Simulation summary

At the r²SCAN level, monoclinic Pt$_{2}$IrPd$_{3}$Ge$_{3}$ (Pm) (biaxially strained by -3% in the (010) plane) shows an a of 6.164 Å, a length of lattice vector b of 3.908 Å, a lattice constant c of 6.168 Å, a mass per unit volume of 13.69 g/cm3, an average nearest-neighbor distance ⟨d$_{NN}$⟩ of 2.444 Å and a minimum first-shell coordination distance d$_{min}$ of Pd of 2.377 Å.
According to GGA-PBE, orthorhombic SiO$_{2}$ (Pna2$_{1}$) has an a of 5.138 Å, a length of lattice vector b of 7.130 Å, a lattice constant c of 5.097 Å, a mass per unit volume of 2.138 g/cm3, an average nearest-neighbor distance ⟨d$_{NN}$⟩ of 1.625 Å and a min. NN distance for Si of 1.625 Å. In experiments on SiO2 (amorphous, fused quartz glass), the density is 2.2 g/cm³ (293 K).
At the GGA-PBE level, PbCaTi2O6 (P4/mmm) (at 1.5 GPa) shows an a of 3.912 Å, a lattice constant c of 7.837 Å, a mass per unit volume of 6.077 g/cm3, an average nearest-neighbor distance ⟨d$_{NN}$⟩ of 2.105 Å, a minimum first-shell coordination distance d$_{min}$ of O of 1.917 Å and a longest O bond length in the first coordination shell of 2.001 Å.
At the GGA-PBE level, orthorhombic Nb$_{2}$CSi (Pmmn) (P = 12 GPa) shows an a of 3.062 Å, a length of lattice vector b of 4.692 Å, a lattice constant c of 7.504 Å, a mass per unit volume of 6.960 g/cm3 and an average nearest-neighbor distance ⟨d$_{NN}$⟩ of 2.221 Å.
At the GGA-PBE level, ZnO (F-43m) (-0.5% biaxial strain in the (111) plane) shows an a of 4.603 Å, a mass per unit volume of 5.541 g/cm3, an average nearest-neighbor distance ⟨d$_{NN}$⟩ of 1.993 Å, a minimum first-shell coordination distance d$_{min}$ of O of 1.993 Å, a longest O bond length in the first coordination shell of 1.995 Å and a lattice strain Δd/d$_{0}$ of the (111) planes of 0.401 %. Experiment gives unstrained ZnO (hexagonal, P63mc) a density of 5.66 g/cm³. Experiment gives unstrained ZnO (zinc-blende, F-43m) a = 4.47 Å.
At the GGA-PBE level, orthorhombic ordered Ga$_{0.2}$Al$_{0.8}$P$_{0.6}$As$_{0.4}$ (Imm2) (biaxially strained by +3% in the (001) plane) shows an a of 4.076 Å, a length of lattice vector b of 20.37 Å, a lattice constant c of 5.434 Å, a mass per unit volume of 3.094 g/cm3, an average nearest-neighbor distance ⟨d$_{NN}$⟩ of 2.427 Å and a minimum first-shell coordination distance d$_{min}$ of P of 2.409 Å.
According to GGA-PBE, rhombohedral Zn$_{5}$MgO$_{6}$ (R3) (biaxially strained by -1% in the (0001) plane) has an a of 5.637 Å, a lattice constant c of 16.00 Å, a mass per unit volume of 5.059 g/cm3, an average nearest-neighbor distance ⟨d$_{NN}$⟩ of 1.988 Å, a minimum first-shell coordination distance d$_{min}$ of O of 1.975 Å and a longest O bond length in the first coordination shell of 2.014 Å.
At the GGA-PBE level, cubic La2O3 (Ia-3) shows an a of 11.40 Å, a mass per unit volume of 5.841 g/cm3, an average nearest-neighbor distance ⟨d$_{NN}$⟩ of 2.426 Å and a min. NN distance for La of 2.423 Å. In experiments on it, a = 11.309 Å (cubic, powder, 298 K, minority phase in V-Fe-Ti-Cr-La alloy, 5 at% La, XRD Rietveld refinement) and the density is 5.898 g/cm³ (cubic).
At the GGA-PBEsol level, tetragonal Ni$_{2}$NbHf (P4/mmm) (P = 3 GPa) shows an a of 3.037 Å, a lattice constant c of 6.265 Å, a mass per unit volume of 11.17 g/cm3, an average nearest-neighbor distance ⟨d$_{NN}$⟩ of 2.648 Å, a minimum first-shell coordination distance d$_{min}$ of Ni of 2.638 Å and a longest Ni bond length in the first coordination shell of 3.201 Å.
At the GGA-PBE level, monoclinic ordered Ga$_{0.75}$Al$_{0.25}$N (Pm) (biaxially strained by -2% in the (001) plane) shows an a of 5.090 Å, a length of lattice vector b of 3.131 Å, a lattice constant c of 5.601 Å, a mass per unit volume of 5.434 g/cm3, an average nearest-neighbor distance ⟨d$_{NN}$⟩ of 1.918 Å and a minimum first-shell coordination distance d$_{min}$ of Al of 1.887 Å.
At the GGA-PBE level, SnGeSi8 (R3m) (+1.5% biaxial strain in the (0001) plane) shows an a of 4.024 Å, a lattice constant c of 48.41 Å, a mass per unit volume of 3.054 g/cm3, an average nearest-neighbor distance ⟨d$_{NN}$⟩ of 2.401 Å, a minimum first-shell coordination distance d$_{min}$ of Sn of 2.532 Å and a longest Sn bond length in the first coordination shell of 2.620 Å.
At the PBE+D3(BJ) level, W2Mo2SSe7 (P3m1) (-1.6% biaxial strain in the (0001) plane) shows an a of 3.211 Å, a lattice constant c of 25.50 Å, a mass per unit volume of 8.346 g/cm3, an average nearest-neighbor distance ⟨d$_{NN}$⟩ of 2.502 Å, a minimum first-shell coordination distance d$_{min}$ of S of 2.404 Å and a longest S bond length in the first coordination shell of 2.404 Å.
At the rev-vdW-DF2 level, trigonal VW$_{3}$S$_{7}$Se (P3m1) shows an a of 3.185 Å, a lattice constant c of 24.66 Å, a mass per unit volume of 6.944 g/cm3 and an average nearest-neighbor distance ⟨d$_{NN}$⟩ of 2.412 Å.
At the GGA-PBE level, NiAs-type SnIr shows an a of 4.035 Å, a lattice constant c of 5.656 Å, a mass per unit volume of 12.95 g/cm3, an average nearest-neighbor distance ⟨d$_{NN}$⟩ of 2.725 Å, a minimum first-shell coordination distance d$_{min}$ of Sn of 2.725 Å and a longest Sn bond length in the first coordination shell of 2.725 Å. As measured, it has a = 3.99, c = 5.57 Å (NiAs type (B8)).
At the PBE+U level, monoclinic VCr$_{3}$Li$_{2}$O$_{8}$ (C2/m) shows an a of 10.16 Å, a length of lattice vector b of 5.992 Å, a lattice constant c of 5.890 Å and a ∠(a, c) of the conventional cell of 124.6 deg.
According to rev-vdW-DF2, monoclinic Ni$_{3}$GeO$_{4}$ (Cm) (uniaxial strain ∥ [001]: +1%) has an a of 4.220 Å, a length of lattice vector b of 4.152 Å, a lattice constant c of 9.255 Å, a mass per unit volume of 6.578 g/cm3, an average nearest-neighbor distance ⟨d$_{NN}$⟩ of 1.997 Å and a minimum first-shell coordination distance d$_{min}$ of O of 1.967 Å.